Computed values

## surface reaction AlH2(N(CH3)3)(ads) → AlH2(ads) + N(CH3)3(ads) on RuAl(100) with Al termination
optB88-vdW//rev-vdW-DF2 results
remark: the same calculation in rev-vdW-DF2 missed its lab check; the barrier may be too low, as DFT didn't follow the whole path
transition-state energy relative to the adsorbed reactant: 0.67 eV

## NH2- and H-covered AlN(10-10), each outermost Al bearing one NH2 and each outermost N one H, reaction N-AlCl2* + N2H4 → N-AlCl(NHNH2)* + HCl (co-reactant's ligand exchange; following N-H* + AlCl3 → N-AlCl2* + HCl; the grafted Al is bonded to one N and two NH2 of the surface), slab model with a 0.93 nm² lateral cell
HSE06-D3(BJ)//r2SCAN+rVV10 results
remark: not checked against measurements
ΔE_ads before reaction (negative if bound): -0.68 eV
ΔE_rxn from the separated reactants to the separated products: 1.36 eV
E_rxn at the most stable site found (separated products vs. separated reactants): 0.99 eV
energy of the adsorbed products relative to the separated reactants, before desorption: 0.06 eV
desorption energy E_des (gaseous product): 1.30 eV

## interstitial molecular O2 in low-density amorphous InGaZnO4 (ρ = 4.75 g/cm³), site by a void, relaxed structure for q = 0: triplet O2, zero metal coordination on each O
r2SCAN results
remark: a learned potential made the glass; not checked against measurements, and a related check on crystals missed; one site in one model; in a larger cell the conduction band may take its electrons
effective U of the defect: 0.37 eV

## zero-bias junction of FE Hf0.5Zr0.5O2(001) (Pca2_1) with Ti-terminated TiN(111) on both sides, 8 cation planes thick, ordered alloy, rock-salt TiN strained to fit the film, abrupt single-domain model, polarization counted from cubic fluorite, with 1/2 O removed for each outermost cation at its top interface
PBEsol on r2SCAN+rVV10 geometries results
remark: not checked against measurements; such voltages were far off in lab checks, mostly with the wrong sign
built-in potential Vbi (n-type Schottky barrier at the top electrode minus that at the bottom, at D = 0): 0.14 V

## Cl on O's site in amorphous In-Ga-Zn oxide (In:Ga:Zn = 2:1:2)
DD-PBE0 results
remark: a learned potential made the glass; not checked against measurements
site-to-site standard deviation of the oxygen vacancy filling energy (from ½Cl2, charge 0 → +1, EF at the conduction band minimum): 0.38 eV
site-to-site standard deviation of the oxygen vacancy filling energy (from ½Cl2, charge +2 → +1, EF at the conduction band minimum): 0.57 eV

## (2×2)-O_hcp/Ru(0001) at θ_O = 0.25, surface Ru atom (bonded to 9 Ru, and to Cl of the adsorbate; 1.2 Å below the adsorbate-free surface's top heavy atom) beside intact adsorbed MoOCl4, at a coverage of 0.99/nm²
r2SCAN ΔSCF on r2SCAN+rVV10 geometries results
remark: its lab check passed, but had no case like this; at best metastable, as a reacted form is lower
BE(Ru 3d5/2) relative to the Fermi edge with single-line experimental calibration: 279.64 eV
XPS chemical shift of Ru 3d5/2 from the substrate component: -0.35 eV
initial-state part of BE(Ru 3d5/2) − BE(substrate Ru 3d5/2): -0.30 eV
final-state contribution to the Ru 3d5/2 core-level shift relative to the substrate peak: -0.05 eV

## Ru at the Σ11 STGB (boundary plane (113), tilt axis [1-10]) in fcc Ir, segregant areal density 1.17 nm^-2
PBEsol results
remark: the same calculation in r2SCAN missed its lab check; the solute's site lies off the boundary plane
impurity segregation energy at its preferred segregation site, relative to its preferred site in bulk iridium (negative if bound): -0.01 eV

## a single Co adatom on Ta(110) with Sn in a quarter of its top layer
PBEsol results
remark: not checked against measurements; functionals disagree on its spin; the added element's arrangement is assumed
hopping barrier along the easiest diffusion direction: 1.329 eV
E_exch, barrier for swapping with a top-layer atom: 0.603 eV